Calculated properties

| compound | space group | case | functional | remark | result |
|---|---|---|---|---|---|
| wurtzite GaN | P63mc | B on Ga's site next to Cd on Ga's site, charge -1, C1 symmetry, local vibrational mode: the 3rd highest of 7 | r²SCAN | may lie within the host's longitudinal optical band | fraction of the mode's kinetic energy localized on the defect's B atom 0.21; fraction of the mode's kinetic energy on a nearby N atom (larger contribution of 2 such atoms) 0.14; squared amplitude of the normalised mass-weighted eigenvector on one N atom at a distance of 1.71 Å from the defect B 0.09; squared amplitude of the normalised mass-weighted eigenvector on one N atom at a distance of 1.57 Å from the defect B 0.08; squared amplitude of the normalised mass-weighted eigenvector on one N atom at a distance of 1.69 Å from the defect B 0.08; fractional contribution of a nearby nitrogen atom to the kinetic energy of the mode (lesser of 2 such contributions) 0.08 |
| clean (111) surface of iridium | - | N atom (bonded to 2 C and Hf, and to Ir of the surface; one of 2 alike) of intact adsorbed Hf(NEtMe)4, coverage = 0.63/nm2 | RPBE ΔSCF on r2SCAN+rVV10 geometries | not checked against measurements | core-level N 1s binding-energy shift (relative to N bonded to 2 C and Hf in gaseous Hf(NEtMe)4, after adding the adsorbate-free surface's work function) 0.62 eV |
| reaction Ti(N(CH3)2)4* → Ti(CH3NCH2)(N(CH3)2)3* + H* on Si-terminated C54-TiSi2(111) precovered with 5.5 I per nm² | - | A = 1.82 nm² | rev-vdW-DF2 | the barrier may be too high, as the path starts above the reactants' lowest state | carbon-hydrogen distance in the activated complex (bond being broken) 1.59 Å; ν_imag of the transition state (magnitude, slab frozen) 868 cm^-1; q_Bader(ads) at the TS 0.22 e; ΔZPE‡ (forward) -0.12 eV |
| amorphous Ga-Zn oxide (Ga:Zn = 5:1) | - | O atom (neighbours Ga at 1.77 Å (which has 4 O), Ga at 1.79 Å (4 O); 2.09 Å from the defect) at an O vacancy (charge +2; the missing O was bonded to 3 Ga; nearest metals Ga at 1.6 Å, Ga at 2.2 Å, Ga at 2.6 Å, Ga at 3.3 Å and Ga at 3.4 Å) | r2SCAN ΔSCF | not checked against measurements; a learned potential made the glass; includes a lasting rearrangement of the glass; without the cell's charged background, about 0.2 eV higher per unit of positive charge | ΔBE(O 1s) relative to the O mean in the defect-free film -0.17 eV |
| h-BN | P63/mmc | Al on B's site next to B on N's site, at the measured lattice, charge +1, spin 1/2, about Cs symmetry, nucleus: N with 3 B at 1.45 Å, 3.13 Å from the atom with the most spin | DD-PBE0 on HSE06 geometries | - | isotropic ¹⁴N hfcc 2.38 MHz; ¹⁴N anisotropic hyperfine constant b (A∥ = a + 2b) 0.85 MHz; quadrupolar coupling constant C_Q for nitrogen-14 0.12 MHz; ∫(ρ↑ − ρ↓) dV over the atom's Voronoi cell 0.015 electrons |
| gaseous ReF | - | name: rhenium monofluoride | binary-encounter-Bethe (BEB) theory on G0W0 levels//ωB97X-D3(BJ) | not checked against measurements; a ground state's spin is unsure | maximum total electron-impact ionization cross section 7.60 Å²; incident electron energy at maximum ionization cross section 71 eV |
| surface reaction Ir(PF₃)* ⟶ Ir* + PF₃* over Si-terminated IrSi (011) (b < a < c) bearing 16.5 Si per nm² of precoverage | - | A = 1.57 nm² | r2SCAN+rVV10//rev-vdW-DF2 | the same calculation in rev-vdW-DF2 missed its lab check on clean surfaces' barriers; the surface itself rearranges; only an estimate, as no saddle converged | E_TS − E(separately adsorbed products) 0.37 eV |
| rutile GeO₂ | No. 136 | Cu_Ge center, total magnetic moment 3 μB for q = 0 and 2 μB for q = -1 | DD-r2SCAN | from an extrapolated curve; such values missed their lab check | structural relaxation energy of the q = 0 state from the atomic positions of the q = -1 state 1.17 eV; dimensionless Huang–Rhys coupling constant S for the defect relaxing in charge state 0 from its charge -1 geometry 26 |
| AlN | No. 186 | wurtzite, uniaxial compression along [21̄1̄0], all other stress components relaxed | r²SCAN | past the first instability in r2SCAN | minimum Christoffel stiffness over all directions and polarizations (14% strain in compression) -1.9 GPa |
| alpha-Al₂O₃ | No. 167 | (La_Al + Zr_Al) complex, charge 0, spin 1/2, about C3 symmetry, nucleus: Al with 6 O at 1.84 to 2.01 Å, 3.56 Å from the atom with the most spin, mean of 3 alike | r2SCAN on HSE06 geometries | - | quadrupole coupling constant C_Q(²⁷Al) -4.31 MHz; ∫(ρ↑ − ρ↓) dV over the atom's Voronoi cell 0.001 electrons |
| transition state for the protolysis reaction SnCl₄ + (CH₃)₂NNH₂ → Sn(CH₃N(CH₃)NH)Cl₃ + HCl in the gas phase | - | singlet reaction channel | ωB97X-D3(BJ) | - | breaking tin–chlorine bond distance 3.20 Å; Mayer bond order for the Sn-Cl bond being cleaved 0.21; breaking hydrogen–nitrogen bond distance 1.38 Å; Mayer bond order for the H-N bond being cleaved 0.29; incipient Sn–N bond distance 2.06 Å; MBO of the forming Sn–N bond 0.84 |
| amorphous In-Ga-Zn oxide (In:Ga:Zn = 2:1:3) | - | Zn atom (bonded to 5 O at 1.92 to 2.20 Å), defect-free, quenched sample 6 | HSE06 on r2SCAN geometries | such values missed their lab check; a learned potential made the glass; the sign means little, as η is near 1 | nuclear quadrupole coupling constant C_Q of ⁶⁷Zn 27.4 MHz |
| bare m-HfO₂(001) surface | - | surface Hf atom (bonded to 5 O, and to Cl of the adsorbate; 0.9 Å below the adsorbate-free surface's top heavy atom; Hf-O 1.97 to 2.45 Å, Hf-adsorbate Cl 2.76 Å; one of 2 alike) beside reacted Si2Cl6 (split into Cl4Si2 (on O) and 2 × Cl (on Hf)), coverage = 0.95/nm2 | HSE06 ΔSCF on r2SCAN+rVV10 geometries | its lab check passed, but had no case like this; the surface is metastable, as it has a lower form; other products may be lower; less sure for a transition metal in a compound | Hf 4f7/2 binding energy shift relative to the substrate peak -0.30 eV |
| (111) face of bare platinum | - | ordered monolayer of the alkyne C10H18 (R-C≡CH → RCC* + ½ H2, R = octyl), surface density 3.75 molecules per nm², 1 in each cell | BEEF-vdW on rev-vdW-DF2 geometries | not checked against measurements | SAM formation energy per molecule vs the unfunctionalized surface and gas-phase precursor (negative if exothermic) -1.22 eV; bare-surface work function Φ_0 5.92 eV |
| amorphous InGaZnO_x (In/Ga/Zn molar ratio 2/1/1) | - | O atom (neighbours Zn at 2.01 Å (which has 4 O), In at 2.15 Å (6 O), In at 2.16 Å (6 O), In at 2.18 Å (5 O); 2.27 Å from the defect) at an O vacancy holding one H (charge +1; as H on metal; the missing O was bonded to 3 In and 1 Zn; nearest metals In at 2.0 Å, Zn at 2.0 Å, In at 2.3 Å, In at 2.4 Å and Ga at 3.2 Å) | HSE06 ΔSCF on r2SCAN geometries | not checked against measurements; a learned potential made the glass; without the cell's charged background, about 0.2 eV higher per unit of positive charge | ΔBE(O 1s) relative to the O mean in the defect-free film -0.29 eV |
| InGaZnO4 | - | recoiling O atom, layered, Ga/Zn-ordered structure, axes b < a < c, bonded to 2 Ga and 2 Zn, 182-atom cell at 0 K, kicked about 3° off [010], 33° from pointing at a bonded neighbour, on a line that passes 0.2 Å from the O atom 3.3 Å ahead, one trajectory after a recoil of 17.2 eV | RPBE on r2SCAN geometries | not checked against measurements | total formation energy of the relaxed residual defects 5.29 eV |
| cubic SeZn | - | Ge_Zn center, charge-neutral | r2SCAN + T-matrix and Boltzmann transport | this method missed its lab check | critical defect concentration for a 10% drop in κ_L at room temperature 5e+18 cm⁻³; critical defect concentration for a 50% drop in κ_L at room temperature 1.5e+20 cm⁻³ |
| the gas-phase protolysis GeCl2F2 + HF → GeClF3 + HCl | - | - | transition-state theory with Eckart tunneling on ωB97M-V//ωB97X-D3(BJ) | this method missed its lab check on rates | log10 of the high-pressure-limit rate constant (cm³ molecule⁻¹ s⁻¹) at 100 °C -26.4; log10 of the high-pressure-limit rate constant (cm³ molecule⁻¹ s⁻¹) at 200 °C -23.6; log10 of the high-pressure-limit rate constant (cm³ molecule⁻¹ s⁻¹) at 300 °C -21.7; log10 of the high-pressure-limit rate constant (cm³ molecule⁻¹ s⁻¹) at 400 °C -20.4 |
| HfO₄Zr | No. 7 | (Al_Zr + Hᵢ) complex, polar orthorhombic phase, Hf and Zr in alternate (001) planes, charge -1, spin 1/2, about C1 symmetry, nucleus: Zr with 7 O at 2.06 to 2.28 Å, 3.47 Å from the atom with the most spin | PBEsol on HSE06 geometries | this charge is never the stable one | ∫(ρ↑ − ρ↓) dV over the atom's Voronoi cell 0.084 electrons |
| H-terminated Si₀.₅Ge₀.₅(100)-(2×1) (one H per dimer atom) | - | B atom (in BCl2; bonded to 2 Cl, and to Si of the surface) of the adsorbed product of the step Si-H* + BCl3 → Si-BCl2* + HCl, coverage = 0.82/nm2 | HSE06 ΔSCF on r2SCAN+rVV10 geometries | its lab check passed, but had no case like this; one random arrangement of the alloy; the product may have lower forms; less sure, as electrons probably drifted into a level that the hole pulls down | B 1s core ionization energy (relative to the vacuum level of the surface with no adsorbate, calibrated using one experimental peak) 195.76 eV |
| SF₆ on the hydroxylated (111) surface of cubic bixbyite Y₂O₃, 3.1 bridging OH nm⁻² | - | adsorbed as the whole molecule, 0.52 per square nanometre | r2SCAN+rVV10 | at best metastable, as a reacted form is lower in r2SCAN+rVV10 | minimum F-Y distance between adsorbate F and surface Y 2.85 Å; largest Δr(S–F) upon adsorption 0.011 Å |
| reaction Al(iPr-amd)Cl2* → Al(iPr-amd)Cl* + Cl* on Al-terminated θ-CuAl2(001) | - | iPr-amd: N,N'-diisopropylacetamidinate | harmonic transition-state theory on rev-vdW-DF2 | this method missed its lab check on barriers | log10 of the probability of reaction per surface impingement from the gas at 300 °C -0.2 |
| TiSi | Pnma | Sn migration by the vacancy mechanism, on Si's site, paired with a vacancy of Si, axes b < c < a | PBEsol on r2SCAN geometries | not checked against measurements | vacancy–solute binding energy, positive for attraction 0.60 eV |
| single Zr adatom on a WS₂ monolayer | - | - | transition-state theory on r2SCAN+rVV10 | this method missed its lab check on barriers; the adatom is metastable, as it's lower once it enters or rearranges the surface | single-path hopping rate in the most favorable direction at 25 °C 85000 s⁻¹; single-path hopping rate in the most favorable direction at 100 °C 3.6e+06 s⁻¹; single-path hopping rate in the most favorable direction at 250 °C 2.6e+08 s⁻¹; single-path hopping rate in the most favorable direction at 400 °C 2.8e+09 s⁻¹ |